Relaxed structures from a DFT study of these cases, among others:
- the reaction 1/2 F2(g) → F(surface) on initially bare Si(111), with adatoms and rest atoms (2×2), after adsorbing 1.3 F per nm²
- the reaction F(g) → F(surface) on initially bare Si(111), with adatoms and rest atoms (2×2), after adsorbing 1.3 F per nm²
- the reaction HF(g) → F(surface) + 1/2 H2(g) on initially bare Si(111), with adatoms and rest atoms (2×2), after adsorbing 1.3 F per nm²
- the removal of one surface atom as SiF(g) on initially bare Si(111), with adatoms and rest atoms (2×2), after adsorbing 1.3 F per nm²
- the removal of one surface atom as SiF2(g) on initially bare Si(111), with adatoms and rest atoms (2×2), after adsorbing 1.3 F per nm²
- the removal of one surface atom as Si(g) on bare Si(111), with adatoms and rest atoms (2×2)
- the reaction 1/2 F2(g) → F(surface) on initially bare Si(111), with adatoms and rest atoms (2×2), after adsorbing 2.6 F per nm²
- the reaction F(g) → F(surface) on initially bare Si(111), with adatoms and rest atoms (2×2), after adsorbing 2.6 F per nm²

They can include metastable forms and reference structures, such as a clean host or a free molecule. Learned potentials proposed many of the starting structures, and made any amorphous part.

The surface at one coverage (F2H12Si75), relaxed in r2SCAN+rVV10 with the first 36 atoms held:
89
Lattice="13.3149 0 0 -6.6574 11.531 0 0 0 29" pbc="T T F"
H 2.221 0.004 2
H 8.894 0.004 2.002
H 5.542 1.939 2.002
H 12.199 1.91 2.002
H 2.236 3.848 2.002
H 8.879 3.847 2
H -1.115 5.782 2.002
H 5.541 5.754 2.002
H -4.421 7.691 2.002
H 2.221 7.691 2
H -1.116 9.598 2.002
H 5.543 9.626 2.002
Si 2.219 0 3.497
Si 8.877 0 3.497
Si -1.11 1.922 3.497
Si 5.548 1.922 3.497
Si 2.219 3.844 3.497
Si 8.877 3.844 3.497
Si -1.11 5.766 3.497
Si 5.548 5.766 3.497
Si -4.438 7.687 3.497
Si 2.219 7.687 3.497
Si -1.11 9.609 3.497
Si 5.548 9.609 3.497
Si 0 0 4.282
Si 6.657 0 4.282
Si 3.329 1.922 4.282
Si 9.986 1.922 4.282
Si 0 3.844 4.282
Si 6.657 3.844 4.282
Si -3.329 5.766 4.282
Si 3.329 5.766 4.282
Si 0 7.687 4.282
Si 6.657 7.687 4.282
Si -3.329 9.609 4.282
Si 3.329 9.609 4.282
Si 0.045 0.001 6.613
Si 3.292 1.874 6.626
Si 9.956 1.977 6.616
Si 6.734 3.837 6.631
Si 9.955 5.697 6.631
Si 3.298 5.835 6.631
Si 0.076 7.695 6.631
Si 3.298 9.556 6.616
Si -3.365 9.659 6.627
Si 6.679 0.001 6.666
Si -0.009 3.854 6.668
Si 6.648 7.678 6.668
Si 11.086 0.001 7.088
Si 4.443 3.852 7.072
Si -2.214 7.68 7.072
Si 4.462 0.001 7.473
Si 1.09 1.934 7.49
Si 7.77 1.909 7.536
Si -2.208 3.834 7.534
Si 1.106 5.755 7.522
Si 7.763 5.777 7.522
Si 4.45 7.698 7.534
Si 1.112 9.623 7.536
Si 7.748 9.598 7.49
Si 11.091 0.002 9.314
Si 4.452 3.86 9.342
Si -2.205 7.675 9.342
Si 4.439 0.001 9.867
Si 1.077 1.914 9.89
Si 7.88 2.02 9.946
Si 10.959 3.819 9.943
Si 7.841 5.628 9.931
Si 1.183 5.905 9.931
Si 4.302 7.715 9.943
Si 1.223 9.513 9.946
Si 7.734 9.619 9.89
Si 9.065 0.001 10.539
Si 12.076 1.764 10.542
Si 5.534 2.05 10.467
Si 2.343 3.87 10.465
Si 5.496 5.694 10.456
Si -1.161 5.84 10.455
Si -4.314 7.664 10.465
Si -1.123 9.484 10.467
Si 5.419 9.769 10.542
Si 2.219 0.001 10.603
Si 8.882 3.841 11.044
Si 2.225 7.692 11.045
Si 4.449 3.859 11.746
Si -2.208 7.674 11.746
Si 11.086 0.001 11.933
F 2.24 0.001 12.219
F 11.097 0.002 13.531

The surface at one coverage (F4H12Si75), relaxed in r2SCAN+rVV10 with the first 36 atoms held:
91
Lattice="13.3149 0 0 -6.6574 11.531 0 0 0 29" pbc="T T F"
H 2.221 0.004 2
H 8.894 0.004 2.002
H 5.542 1.939 2.002
H 12.199 1.91 2.002
H 2.236 3.848 2.002
H 8.879 3.847 2
H -1.115 5.782 2.002
H 5.541 5.754 2.002
H -4.421 7.691 2.002
H 2.221 7.691 2
H -1.116 9.598 2.002
H 5.543 9.626 2.002
Si 2.219 0 3.497
Si 8.877 0 3.497
Si -1.11 1.922 3.497
Si 5.548 1.922 3.497
Si 2.219 3.844 3.497
Si 8.877 3.844 3.497
Si -1.11 5.766 3.497
Si 5.548 5.766 3.497
Si -4.438 7.687 3.497
Si 2.219 7.687 3.497
Si -1.11 9.609 3.497
Si 5.548 9.609 3.497
Si 0 0 4.282
Si 6.657 0 4.282
Si 3.329 1.922 4.282
Si 9.986 1.922 4.282
Si 0 3.844 4.282
Si 6.657 3.844 4.282
Si -3.329 5.766 4.282
Si 3.329 5.766 4.282
Si 0 7.687 4.282
Si 6.657 7.687 4.282
Si -3.329 9.609 4.282
Si 3.329 9.609 4.282
Si 0.056 0.001 6.617
Si 3.301 1.878 6.627
Si 9.959 1.971 6.617
Si 6.712 3.842 6.627
Si 9.962 5.719 6.627
Si 3.304 5.814 6.627
Si 0.054 7.691 6.627
Si 3.302 9.562 6.617
Si -3.357 9.655 6.627
Si 6.658 0.001 6.665
Si 0 3.844 6.665
Si 6.658 7.689 6.665
Si 11.096 0.001 7.091
Si 4.439 3.845 7.127
Si -2.219 7.688 7.127
Si 4.45 0.001 7.502
Si 1.1 1.931 7.505
Si 7.766 1.91 7.505
Si -2.207 3.84 7.505
Si 1.105 5.757 7.501
Si 7.762 5.776 7.502
Si 4.451 7.693 7.505
Si 1.108 9.623 7.505
Si 7.758 9.602 7.505
Si 11.096 0.001 9.318
Si 4.439 3.845 9.389
Si -2.219 7.688 9.389
Si 4.442 0.001 9.901
Si 1.103 1.921 9.908
Si 7.773 1.917 9.908
Si -2.217 3.837 9.908
Si 1.108 5.763 9.901
Si 7.766 5.77 9.901
Si 4.441 7.695 9.908
Si 1.115 9.615 9.908
Si 7.76 9.612 9.908
Si 2.222 0.001 10.617
Si 9.083 0.001 10.556
Si 12.103 1.745 10.556
Si 5.468 2.067 10.551
Si 2.385 3.842 10.551
Si 8.876 3.847 10.617
Si 5.464 5.625 10.551
Si -1.194 5.908 10.551
Si -4.272 7.691 10.551
Si 2.218 7.686 10.617
Si -1.19 9.466 10.551
Si 5.446 9.788 10.555
Si 11.096 0.001 11.955
Si 4.439 3.845 11.999
Si -2.219 7.688 11.999
F 2.224 0.001 12.233
F 8.875 3.848 12.233
F 2.218 7.685 12.233
F 11.096 0.001 13.551

The surface at one coverage (F4H12Si75), relaxed in r2SCAN+rVV10 with the first 36 atoms held:
91
Lattice="13.3149 0 0 -6.6574 11.531 0 0 0 29" pbc="T T F"
H 2.221 0.004 2
H 8.894 0.004 2.002
H 5.542 1.939 2.002
H 12.199 1.91 2.002
H 2.236 3.848 2.002
H 8.879 3.847 2
H -1.115 5.782 2.002
H 5.541 5.754 2.002
H -4.421 7.691 2.002
H 2.221 7.691 2
H -1.116 9.598 2.002
H 5.543 9.626 2.002
Si 2.219 0 3.497
Si 8.877 0 3.497
Si -1.11 1.922 3.497
Si 5.548 1.922 3.497
Si 2.219 3.844 3.497
Si 8.877 3.844 3.497
Si -1.11 5.766 3.497
Si 5.548 5.766 3.497
Si -4.438 7.687 3.497
Si 2.219 7.687 3.497
Si -1.11 9.609 3.497
Si 5.548 9.609 3.497
Si 0 0 4.282
Si 6.657 0 4.282
Si 3.329 1.922 4.282
Si 9.986 1.922 4.282
Si 0 3.844 4.282
Si 6.657 3.844 4.282
Si -3.329 5.766 4.282
Si 3.329 5.766 4.282
Si 0 7.687 4.282
Si 6.657 7.687 4.282
Si -3.329 9.609 4.282
Si 3.329 9.609 4.282
Si 3.388 1.923 6.616
Si -0.024 3.898 6.616
Si 3.296 5.719 6.623
Si 9.96 5.716 6.626
Si 0.058 7.681 6.626
Si 6.716 7.696 6.626
Si -3.362 9.658 6.623
Si 3.302 9.661 6.626
Si 6.633 11.478 6.615
Si 10 1.923 6.668
Si 6.65 3.856 6.671
Si -0.008 11.52 6.671
Si 1.11 1.923 7.086
Si -2.219 7.689 7.115
Si 4.438 7.688 7.115
Si 7.768 1.923 7.438
Si 11.106 0.005 7.508
Si -2.209 3.841 7.509
Si 4.433 3.849 7.508
Si 1.11 5.762 7.537
Si 7.764 5.772 7.507
Si -5.547 9.615 7.537
Si 1.106 9.604 7.507
Si -2.225 11.528 7.508
Si 1.09 1.923 9.314
Si -2.206 7.712 9.378
Si 4.452 7.664 9.379
Si 7.772 1.922 9.803
Si -2.154 3.889 9.914
Si 4.366 3.866 9.913
Si 7.782 5.84 9.909
Si 1.124 9.536 9.909
Si -2.292 11.51 9.913
Si 4.503 11.487 9.913
Si 1.112 5.759 9.965
Si -5.546 9.617 9.965
Si 2.068 0.194 10.559
Si -0.897 1.923 10.558
Si 5.544 1.923 10.597
Si 2.068 3.651 10.559
Si 8.887 3.852 10.598
Si 5.46 5.915 10.556
Si -1.182 5.969 10.553
Si 2.431 7.648 10.555
Si -4.227 7.728 10.556
Si 5.476 9.408 10.553
Si -1.198 9.461 10.556
Si 2.229 11.524 10.598
Si 1.092 1.922 11.954
Si -2.208 7.705 12.002
Si 4.449 7.671 12.002
F 8.858 0.036 12.21
F 5.593 1.923 12.21
F 8.858 3.809 12.21
F 1.089 1.922 13.551

The surface at one coverage (F6H12Si75), relaxed in r2SCAN+rVV10 with the first 36 atoms held:
93
Lattice="13.3149 0 0 -6.6574 11.531 0 0 0 29" pbc="T T F"
H 2.221 0.004 2
H 8.894 0.004 2.002
H 5.542 1.939 2.002
H 12.199 1.91 2.002
H 2.236 3.848 2.002
H 8.879 3.847 2
H -1.115 5.782 2.002
H 5.541 5.754 2.002
H -4.421 7.691 2.002
H 2.221 7.691 2
H -1.116 9.598 2.002
H 5.543 9.626 2.002
Si 2.219 0 3.497
Si 8.877 0 3.497
Si -1.11 1.922 3.497
Si 5.548 1.922 3.497
Si 2.219 3.844 3.497
Si 8.877 3.844 3.497
Si -1.11 5.766 3.497
Si 5.548 5.766 3.497
Si -4.438 7.687 3.497
Si 2.219 7.687 3.497
Si -1.11 9.609 3.497
Si 5.548 9.609 3.497
Si 0 0 4.282
Si 6.657 0 4.282
Si 3.329 1.922 4.282
Si 9.986 1.922 4.282
Si 0 3.844 4.282
Si 6.657 3.844 4.282
Si -3.329 5.766 4.282
Si 3.329 5.766 4.282
Si 0 7.687 4.282
Si 6.657 7.687 4.282
Si -3.329 9.609 4.282
Si 3.329 9.609 4.282
Si 0.058 0.002 6.622
Si 3.301 1.874 6.622
Si 9.959 1.972 6.622
Si 6.715 3.845 6.622
Si 9.959 5.718 6.622
Si 3.302 5.816 6.622
Si 0.058 7.689 6.622
Si 3.301 9.562 6.622
Si -3.356 9.66 6.622
Si 6.659 0.002 6.667
Si 0.001 3.845 6.667
Si 6.659 7.689 6.667
Si 11.097 0.001 7.097
Si 4.44 3.845 7.097
Si -2.218 7.689 7.097
Si 4.452 0.002 7.511
Si 1.104 1.935 7.511
Si 7.762 1.913 7.511
Si -2.205 3.845 7.511
Si 1.104 5.756 7.511
Si 7.762 5.778 7.511
Si 4.452 7.689 7.511
Si 1.104 9.622 7.511
Si 7.762 9.6 7.511
Si 11.098 0.004 9.325
Si 4.441 3.847 9.325
Si -2.217 7.691 9.325
Si 4.446 0.003 9.917
Si 1.109 1.929 9.918
Si 7.766 1.92 9.918
Si -2.212 3.846 9.917
Si 1.109 5.764 9.918
Si 7.767 5.772 9.918
Si 4.446 7.69 9.917
Si 1.109 9.616 9.918
Si 7.766 9.608 9.918
Si 2.222 0.003 10.62
Si 9.081 0.003 10.562
Si 12.106 1.75 10.563
Si 5.448 2.1 10.562
Si 2.424 3.846 10.562
Si 8.879 3.846 10.62
Si 5.449 5.593 10.563
Si -1.209 5.944 10.562
Si -4.234 7.69 10.562
Si 2.222 7.69 10.62
Si -1.209 9.437 10.563
Si 5.448 9.787 10.562
Si 11.097 0.002 11.965
Si 4.439 3.846 11.965
Si -2.218 7.69 11.965
F 2.223 0.003 12.235
F 8.881 3.847 12.235
F 2.223 7.69 12.235
F 11.094 0.005 13.559
F 4.436 3.849 13.559
F -2.222 7.693 13.559

The surface at one coverage (F8H12Si75), relaxed in r2SCAN+rVV10 with the first 36 atoms held:
95
Lattice="13.3149 0 0 -6.6574 11.531 0 0 0 29" pbc="T T F"
H 2.221 0.004 2
H 8.894 0.004 2.002
H 5.542 1.939 2.002
H 12.199 1.91 2.002
H 2.236 3.848 2.002
H 8.879 3.847 2
H -1.115 5.782 2.002
H 5.541 5.754 2.002
H -4.421 7.691 2.002
H 2.221 7.691 2
H -1.116 9.598 2.002
H 5.543 9.626 2.002
Si 2.219 0 3.497
Si 8.877 0 3.497
Si -1.11 1.922 3.497
Si 5.548 1.922 3.497
Si 2.219 3.844 3.497
Si 8.877 3.844 3.497
Si -1.11 5.766 3.497
Si 5.548 5.766 3.497
Si -4.438 7.687 3.497
Si 2.219 7.687 3.497
Si -1.11 9.609 3.497
Si 5.548 9.609 3.497
Si 0 0 4.282
Si 6.657 0 4.282
Si 3.329 1.922 4.282
Si 9.986 1.922 4.282
Si 0 3.844 4.282
Si 6.657 3.844 4.282
Si -3.329 5.766 4.282
Si 3.329 5.766 4.282
Si 0 7.687 4.282
Si 6.657 7.687 4.282
Si -3.329 9.609 4.282
Si 3.329 9.609 4.282
Si 6.644 0.032 6.636
Si 3.303 1.879 6.61
Si 6.72 3.832 6.63
Si 9.942 5.714 6.607
Si 3.296 5.813 6.617
Si 0.045 7.646 6.587
Si 3.335 9.604 6.646
Si -3.34 9.662 6.603
Si 0.007 0.006 6.663
Si 9.985 1.924 6.673
Si 0.013 3.872 6.679
Si 6.66 7.682 6.657
Si 4.442 3.846 7.097
Si -2.225 7.676 7.065
Si 1.071 9.609 7.311
Si 4.449 0.009 7.498
Si 1.11 1.94 7.477
Si 7.775 1.903 7.543
Si -2.21 3.854 7.477
Si 7.755 5.771 7.514
Si 4.446 7.682 7.478
Si -5.535 9.603 7.451
Si 4.441 11.528 7.451
Si 1.125 5.78 7.579
Si 4.441 3.851 9.325
Si -2.225 7.667 9.287
Si 0.986 9.568 9.61
Si -5.445 9.562 9.823
Si 4.432 11.494 9.816
Si 4.431 0.014 9.901
Si 1.162 1.988 9.861
Si -2.204 3.931 9.861
Si 7.76 5.745 9.923
Si 4.435 7.641 9.864
Si 7.725 1.883 9.976
Si 1.153 5.867 10.04
Si -4.208 7.65 10.54
Si -1.246 9.434 10.472
Si 2.204 0.013 10.587
Si -1.105 1.956 10.577
Si 5.418 2.101 10.566
Si 8.895 3.818 10.632
Si 2.442 3.896 10.577
Si 5.444 5.576 10.561
Si -1.185 5.986 10.566
Si 5.632 9.558 10.551
Si 2.165 11.348 10.612
Si 2.232 7.898 10.657
Si -2.2 7.725 11.928
Si 4.439 3.842 11.967
F 12.19 1.933 12.187
F 8.932 3.851 12.244
F 5.659 9.58 12.161
F -4.475 11.527 12.198
Si 2.12 9.65 12.332
F 0.701 9.636 13.06
F -2.189 7.759 13.519
F 3.182 9.667 13.502
F 4.446 3.851 13.56

The surface at one coverage (F12H12Si75), relaxed in r2SCAN+rVV10 with the first 36 atoms held:
99
Lattice="13.3149 0 0 -6.6574 11.531 0 0 0 29" pbc="T T F"
H 2.221 0.004 2
H 8.894 0.004 2.002
H 5.542 1.939 2.002
H 12.199 1.91 2.002
H 2.236 3.848 2.002
H 8.879 3.847 2
H -1.115 5.782 2.002
H 5.541 5.754 2.002
H -4.421 7.691 2.002
H 2.221 7.691 2
H -1.116 9.598 2.002
H 5.543 9.626 2.002
Si 2.219 0 3.497
Si 8.877 0 3.497
Si -1.11 1.922 3.497
Si 5.548 1.922 3.497
Si 2.219 3.844 3.497
Si 8.877 3.844 3.497
Si -1.11 5.766 3.497
Si 5.548 5.766 3.497
Si -4.438 7.687 3.497
Si 2.219 7.687 3.497
Si -1.11 9.609 3.497
Si 5.548 9.609 3.497
Si 0 0 4.282
Si 6.657 0 4.282
Si 3.329 1.922 4.282
Si 9.986 1.922 4.282
Si 0 3.844 4.282
Si 6.657 3.844 4.282
Si -3.329 5.766 4.282
Si 3.329 5.766 4.282
Si 0 7.687 4.282
Si 6.657 7.687 4.282
Si -3.329 9.609 4.282
Si 3.329 9.609 4.282
Si 3.371 1.939 6.636
Si -0.029 3.863 6.616
Si 6.664 3.851 6.642
Si 3.314 5.727 6.605
Si 0.003 7.7 6.631
Si 6.681 7.687 6.609
Si -3.328 9.617 6.644
Si 3.312 9.644 6.609
Si 6.65 11.521 6.623
Si 6.627 0.01 6.655
Si 10 1.901 6.666
Si -3.312 5.742 6.655
Si 4.418 7.683 7.205
Si 1.125 1.944 7.264
Si 7.768 1.922 7.427
Si 1.1 5.767 7.403
Si 7.781 5.769 7.425
Si -2.215 7.686 7.415
Si -5.547 9.611 7.419
Si 1.101 9.63 7.424
Si 4.407 0.005 7.51
Si 11.102 3.812 7.513
Si 4.463 3.867 7.493
Si 4.455 11.505 7.497
Si 1.128 1.954 9.549
Si 4.372 7.666 9.468
Si 7.764 1.924 9.786
Si 1.106 5.767 9.755
Si 7.769 5.817 9.78
Si -2.188 7.689 9.771
Si 1.112 9.649 9.782
Si 7.73 9.608 9.771
Si 4.343 0.029 9.921
Si 11.131 3.769 9.926
Si 4.482 3.938 9.896
Si 4.511 11.439 9.897
Si 2.213 3.835 10.471
Si -4.401 7.727 10.518
Si 2.228 7.696 10.458
Si 5.523 9.371 10.545
Si 8.912 0.021 10.566
Si 2.031 0.077 10.598
Si -0.94 1.814 10.628
Si 5.546 1.952 10.601
Si 8.852 3.86 10.572
Si -1.092 5.758 10.564
Si 5.55 5.975 10.572
Si -1.112 9.627 10.571
F 2.091 3.733 12.071
F -4.41 7.736 12.127
F 8.857 0.041 12.172
F 5.608 1.954 12.206
F 8.773 3.861 12.178
F -1.039 5.837 12.168
F -1.073 9.546 12.175
Si 0.475 0.797 12.324
Si 5.314 7.692 12.275
Si 2.991 7.659 12.676
F 6.406 11.088 13.013
F 2.534 6.35 13.448
F 1.026 1.679 13.507
F 2.496 8.902 13.526
F 6.253 7.704 13.56

The surface at one coverage (F16H12Si75), relaxed in r2SCAN+rVV10 with the first 36 atoms held:
103
Lattice="13.3149 0 0 -6.6574 11.531 0 0 0 29" pbc="T T F"
H 2.221 0.004 2
H 8.894 0.004 2.002
H 5.542 1.939 2.002
H 12.199 1.91 2.002
H 2.236 3.848 2.002
H 8.879 3.847 2
H -1.115 5.782 2.002
H 5.541 5.754 2.002
H -4.421 7.691 2.002
H 2.221 7.691 2
H -1.116 9.598 2.002
H 5.543 9.626 2.002
Si 2.219 0 3.497
Si 8.877 0 3.497
Si -1.11 1.922 3.497
Si 5.548 1.922 3.497
Si 2.219 3.844 3.497
Si 8.877 3.844 3.497
Si -1.11 5.766 3.497
Si 5.548 5.766 3.497
Si -4.438 7.687 3.497
Si 2.219 7.687 3.497
Si -1.11 9.609 3.497
Si 5.548 9.609 3.497
Si 0 0 4.282
Si 6.657 0 4.282
Si 3.329 1.922 4.282
Si 9.986 1.922 4.282
Si 0 3.844 4.282
Si 6.657 3.844 4.282
Si -3.329 5.766 4.282
Si 3.329 5.766 4.282
Si 0 7.687 4.282
Si 6.657 7.687 4.282
Si -3.329 9.609 4.282
Si 3.329 9.609 4.282
Si 0.001 0.002 6.632
Si 6.663 0.01 6.638
Si 3.331 1.921 6.632
Si 9.98 1.915 6.623
Si 0.01 3.847 6.625
Si 6.659 3.844 6.634
Si 3.325 5.767 6.635
Si 9.981 5.768 6.619
Si 0.003 7.689 6.63
Si 6.657 7.689 6.633
Si -3.329 9.611 6.628
Si 3.329 9.607 6.633
Si 11.095 -0.001 7.414
Si 1.112 1.923 7.419
Si 7.774 1.931 7.446
Si -2.217 3.838 7.359
Si 4.437 3.846 7.418
Si 1.107 5.77 7.433
Si 7.766 5.767 7.418
Si -2.22 7.687 7.4
Si 4.438 7.686 7.421
Si -5.547 9.611 7.419
Si 1.11 9.613 7.42
Si -2.216 11.528 7.416
Si 11.084 3.857 9.681
Si -2.218 7.668 9.746
Si 11.091 0.003 9.77
Si 1.106 1.927 9.779
Si 7.776 1.95 9.814
Si 4.435 3.839 9.773
Si 1.088 5.769 9.796
Si 7.782 5.756 9.774
Si 4.44 7.678 9.78
Si -5.548 9.615 9.778
Si 1.11 9.615 9.779
Si -2.211 11.523 9.77
Si 2.227 0.007 10.531
Si 8.874 0.01 10.542
Si 5.543 1.918 10.546
Si 12.184 1.95 10.489
Si 2.214 3.852 10.538
Si 5.56 5.753 10.532
Si -4.431 7.688 10.509
Si 2.215 7.688 10.538
Si -1.115 9.585 10.525
Si 5.544 9.611 10.533
Si 8.913 3.866 10.588
Si -1.14 5.746 10.552
F 2.256 0.014 12.135
F 8.885 0.01 12.146
F 12.125 2.026 12.095
F 2.212 3.862 12.14
F 5.551 5.726 12.137
F -4.38 7.65 12.116
F 2.209 7.69 12.142
F -1.134 9.544 12.126
F 5.545 9.615 12.136
Si -1.706 5.419 12.824
Si 5.631 1.931 12.873
Si 9.504 4.257 12.854
F 6.694 3.011 13.32
F 6.102 0.538 13.424
F 4.254 2.293 13.533
F -0.585 4.554 13.535
F 9.653 2.888 13.633
F 8.436 5.156 13.597
F -1.817 6.796 13.597

The surface at one coverage (F18H12Si75), relaxed in r2SCAN+rVV10 with the first 36 atoms held:
105
Lattice="13.3149 0 0 -6.6574 11.531 0 0 0 29" pbc="T T F"
H 2.221 0.004 2
H 8.894 0.004 2.002
H 5.542 1.939 2.002
H 12.199 1.91 2.002
H 2.236 3.848 2.002
H 8.879 3.847 2
H -1.115 5.782 2.002
H 5.541 5.754 2.002
H -4.421 7.691 2.002
H 2.221 7.691 2
H -1.116 9.598 2.002
H 5.543 9.626 2.002
Si 2.219 0 3.497
Si 8.877 0 3.497
Si -1.11 1.922 3.497
Si 5.548 1.922 3.497
Si 2.219 3.844 3.497
Si 8.877 3.844 3.497
Si -1.11 5.766 3.497
Si 5.548 5.766 3.497
Si -4.438 7.687 3.497
Si 2.219 7.687 3.497
Si -1.11 9.609 3.497
Si 5.548 9.609 3.497
Si 0 0 4.282
Si 6.657 0 4.282
Si 3.329 1.922 4.282
Si 9.986 1.922 4.282
Si 0 3.844 4.282
Si 6.657 3.844 4.282
Si -3.329 5.766 4.282
Si 3.329 5.766 4.282
Si 0 7.687 4.282
Si 6.657 7.687 4.282
Si -3.329 9.609 4.282
Si 3.329 9.609 4.282
Si 6.659 0.003 6.631
Si 3.329 1.923 6.628
Si 9.984 1.923 6.631
Si 0.002 3.847 6.631
Si 6.659 3.842 6.631
Si -3.328 5.766 6.628
Si 3.327 5.767 6.631
Si 0.002 7.686 6.631
Si 6.66 7.69 6.632
Si -3.331 9.611 6.631
Si 3.329 9.61 6.628
Si -6.656 11.529 6.631
Si 4.438 0.002 7.411
Si 11.096 0 7.411
Si 1.111 1.922 7.411
Si 7.768 1.923 7.433
Si -2.219 3.846 7.411
Si 4.438 3.844 7.411
Si 1.11 5.767 7.433
Si 7.769 5.766 7.411
Si -2.219 7.688 7.411
Si 4.438 7.689 7.411
Si -5.547 9.61 7.433
Si 1.111 9.61 7.411
Si 11.098 0.005 9.761
Si 1.105 1.922 9.761
Si 7.767 1.922 9.799
Si -2.215 3.841 9.762
Si 4.441 3.849 9.762
Si 1.11 5.766 9.799
Si 7.763 5.766 9.762
Si -2.217 7.693 9.761
Si 4.442 7.684 9.762
Si -5.547 9.61 9.799
Si 1.105 9.61 9.761
Si -2.216 11.528 9.762
Si 2.225 0.01 10.531
Si -1.109 1.923 10.546
Si 5.538 1.923 10.532
Si 2.224 3.835 10.532
Si 8.883 3.853 10.532
Si -1.12 5.767 10.532
Si 5.549 5.766 10.546
Si -4.433 7.679 10.532
Si 2.225 7.697 10.532
Si -1.109 9.61 10.546
Si 5.538 9.611 10.532
Si 2.224 11.522 10.532
F 2.252 0.052 12.133
F 5.488 1.925 12.134
F 2.246 3.79 12.134
F 8.91 3.895 12.134
F -1.17 5.769 12.134
F 8.905 7.635 12.134
F 2.251 7.74 12.134
F 5.488 9.614 12.134
F 2.247 11.477 12.134
Si -1.109 1.923 12.88
Si 5.548 5.766 12.88
Si -1.109 9.61 12.88
F -0.359 0.656 13.428
F 10.732 1.908 13.426
F -0.387 3.208 13.427
F 6.295 4.496 13.427
F 4.074 5.755 13.426
F 6.274 7.048 13.427
F -0.369 8.336 13.427
F -2.583 9.605 13.426
F -0.377 10.888 13.427

The surface at one coverage (F24H12Si75), relaxed in r2SCAN+rVV10 with the first 36 atoms held:
111
Lattice="13.3149 0 0 -6.6574 11.531 0 0 0 29" pbc="T T F"
H 2.221 0.004 2
H 8.894 0.004 2.002
H 5.542 1.939 2.002
H 12.199 1.91 2.002
H 2.236 3.848 2.002
H 8.879 3.847 2
H -1.115 5.782 2.002
H 5.541 5.754 2.002
H -4.421 7.691 2.002
H 2.221 7.691 2
H -1.116 9.598 2.002
H 5.543 9.626 2.002
Si 2.219 0 3.497
Si 8.877 0 3.497
Si -1.11 1.922 3.497
Si 5.548 1.922 3.497
Si 2.219 3.844 3.497
Si 8.877 3.844 3.497
Si -1.11 5.766 3.497
Si 5.548 5.766 3.497
Si -4.438 7.687 3.497
Si 2.219 7.687 3.497
Si -1.11 9.609 3.497
Si 5.548 9.609 3.497
Si 0 0 4.282
Si 6.657 0 4.282
Si 3.329 1.922 4.282
Si 9.986 1.922 4.282
Si 0 3.844 4.282
Si 6.657 3.844 4.282
Si -3.329 5.766 4.282
Si 3.329 5.766 4.282
Si 0 7.687 4.282
Si 6.657 7.687 4.282
Si -3.329 9.609 4.282
Si 3.329 9.609 4.282
Si -0.02 3.81 6.63
Si -3.323 5.804 6.63
Si 6.605 7.642 6.55
Si 0.018 7.711 6.611
Si 3.352 9.658 6.631
Si -6.638 11.518 6.612
Si -0.043 11.495 6.554
Si 3.354 1.948 6.652
Si 9.957 1.914 6.686
Si 6.691 3.849 6.67
Si 3.293 5.755 6.735
Si -3.381 9.6 6.663
Si 7.7 1.84 7.426
Si 1.13 1.886 7.442
Si 11.072 3.873 7.42
Si -2.188 7.72 7.407
Si 4.417 7.717 7.404
Si 7.681 9.53 7.381
Si 1.131 9.647 7.408
Si -2.239 11.523 7.393
Si 11.158 0.035 7.453
Si 4.506 3.85 7.511
Si 1.007 5.757 7.468
Si 7.776 5.822 7.458
Si 7.202 0.925 9.567
Si -0.096 5.851 9.597
Si 7.183 8.816 9.583
Si 4.886 0.238 9.685
Si -1.856 4.249 9.717
Si -1.749 7.569 9.721
Si 4.878 8.092 9.681
Si 1.233 10.177 9.723
Si 11.497 0.066 9.803
Si 1.218 1.582 9.797
Si 7.799 6.475 9.763
Si 4.885 3.793 9.876
Si -6.266 10.964 10.477
Si 3.456 1.991 10.631
Si -1.016 2.195 10.609
Si -3.311 5.988 10.606
Si 5.56 5.993 10.611
Si -0.964 9.664 10.565
Si 3.454 9.832 10.593
Si 6.84 2.77 10.855
F 8.117 3.74 10.933
F 2.215 7.194 11.322
F 2.226 4.683 11.541
Si 1.255 5.933 11.468
F -6.225 11.06 12.082
F 6.414 2.547 12.366
F 0.51 6.064 12.837
Si 3.067 1.988 12.937
Si 11.811 2.358 12.885
Si -3.525 6.132 12.922
Si 5.419 6.267 12.921
Si -1.129 9.811 12.88
Si 3.215 9.989 12.904
F 10.267 2.029 12.985
F 1.967 10.934 13.136
F 1.606 2.556 13.157
F 8.659 7.206 13.18
F 5.687 7.793 13.237
F -1.309 3.874 13.292
F -2.582 9.399 13.324
F -0.882 11.303 13.321
F 3.972 5.924 13.439
F 3.081 0.536 13.541
F 9.323 4.787 13.584
F -2.216 6.621 13.641
F -0.097 8.892 13.631
F 4.466 10.668 13.572
F 6.441 5.395 13.734
F 2.928 8.639 13.653
F 4.039 2.901 13.766
F -0.761 1.477 13.94
